DFT results

CoPtF6 (cobalt platinum fluoride) (R-3, no. 148), absolute temperature 600 K
functional: r2SCAN+U
lattice contribution to the thermal conductivity: 4.3 W/(m K)
lattice thermal conductivity without isotope scattering: 4.3 W/(m K)
κ_lat (grain size 100 nm): 3.6 W/(m K)
lattice thermal diffusivity: 1.4 mm²/s
ρc_v: 3.17 MJ/(m³ K)
heat-capacity-weighted anharmonic phonon linewidth as a percentage of frequency: 5.6